strontium fluoride (Fm-3m), cleavage fracture on (110) planes, cubic fluorite lattice, fracture between atomic layers initially separated by 2.05 Å, both terminating layers containing strontium and fluorine | DFT (r2SCAN) | cleavage stress σ at an opening of 1.05 Å (unrelaxed) 7.36 GPa | cleavage stress σ at an opening of 1.4 Å (unrelaxed) 5.07 GPa | cleavage stress σ at an opening of 1.9 Å (unrelaxed) 2.78 GPa | cleavage stress σ at an opening of 2.6 Å (unrelaxed) 1.09 GPa | cleavage stress σ at an opening of 3.6 Å (unrelaxed) 0.30 GPa
the gas-phase ligand exchange MoH(O)2Br + SiH4 → MoH2(O)2 + SiH3Br | transition-state theory with Eckart tunneling on CCSD(T)//ωB97X-D3(BJ) (remark: not checked against measurements; its basis overbinds saddles with such heavy atoms, so the barrier is probably too low) | log10 of the high-pressure-limit rate constant (cm³ molecule⁻¹ s⁻¹) at 100 °C -25.6 | log10 of the high-pressure-limit rate constant (cm³ molecule⁻¹ s⁻¹) at 200 °C -23.0 | log10 of the high-pressure-limit rate constant (cm³ molecule⁻¹ s⁻¹) at 300 °C -21.3 | log10 of the high-pressure-limit rate constant (cm³ molecule⁻¹ s⁻¹) at 400 °C -20.1
GaAs (F-43m), ordered alloy with Si on 1 of 8 Ga sites, neutral Ga7SiAs8 cell of symmetry F-43m, in shear on (111) along [11-2], other stresses relaxed | DFT (r2SCAN) | ΔV/V<sub>0</sub> at shear strain γ = 42% -6.1 % | ΔV/V<sub>0</sub> at shear strain γ = 43.8% -6.6 % | ΔV/V<sub>0</sub> at shear strain γ = 44.6% -6.8 %
silicon carbide (P6<sub>3</sub>mc), 6H polytype, [0001] uniaxial tension, all other stress components zero | DFT (r2SCAN) | dilatation at 15% applied strain in tension 14.1 % | dilatation at 15.7% applied strain in tension 14.8 % | dilatation at 16.2% applied strain in tension 15.3 % | dilatation at 16.9% applied strain in tension 16.0 % | dilatation at 17.5% applied strain in tension 16.7 %
aluminum nitride, (Li<sub>Al</sub> + O<sub>N</sub>) complex, charge +1, spin 1, about Cs symmetry, nucleus: O with 3 Al at 1.87 to 1.88 Å and 1 Li at 1.94 Å, part of the defect, 3.45 Å from the atom with the most spin | hybrid DFT (HSE06) | isotropic ¹⁷O hyperfine constant A<sub>iso</sub> 0.32 MHz | ¹⁷O dipolar hyperfine coupling T (A∥ = a<sub>iso</sub> + 2T) 0.23 MHz | quadrupolar coupling constant χ of oxygen-17 2.45 MHz | EFG asymmetry parameter η 0.08 | local spin population from Voronoi analysis 0.003 electrons | l = 1 component of the spin population in the atom's PAW sphere 0.003 electrons
monoclinic gallium oxide, (Ti<sub>Ga</sub> + V<sub>O</sub>) complex, Ga site with 6 O neighbours at a mean 2.00 Å and O site with 3 Ga neighbours at a mean 1.87 Å, magnetic moment 1 μ_B at q = +2 and 0 μ_B at q = +1, metastable configuration at q = +2 | hybrid DFT (HSE06) (remark: one charge is never the lowest (negative U); the pair isn't bound at some charges) | mass-weighted structural difference ΔQ = (Σ m<sub>i</sub> ΔR_i²)^½ between charge states +2 and +1 3.56 amu^½ Å | max. atomic displacement, +2/+1 0.26 angstrom
missing oxygen atom in amorphous Sn-Zn oxide with an Sn-to-Zn atomic ratio of 1:1, mean over 3 sampled sites, local environment of O: 2 Sn + 2 Zn | hybrid DFT (HSE06) (remark: a learned potential made the glass; not checked against measurements; the RPA puts such levels lower in energy; some of its traps are shallow in r2SCAN, and may ionise in a larger cell) | transition level (2+/0) below E<sub>c</sub> -0.26 eV | (+2/0) charge transition level below the conduction band minimum, after any downhill hop in each charge state -0.34 eV | +2/0 transition level below the conduction band, with both charges kept at one site 0.06 eV
gallium nitride, (F<sub>N</sub> + Sn<sub>Ga</sub>) complex, most favourable atomic arrangement for each defect charge | DFT (r2SCAN) (remark: the pair may not be bound; not checked against measurements) | V<sub>rel</sub> (q = +3, E<sub>F</sub> = VBM) 15.5 Å³ | V<sub>rel</sub> (q = +3, E<sub>F</sub> = CBM) 32.6 Å³ | sensitivity of the defect formation energy to biaxial tensile strain in the (001) plane, charge state +3, electron chemical potential at the VBM -428 meV/% | strain derivative of the defect formation energy under uniaxial tension along [100], charge state +3, Fermi level at the VBM -144 meV/%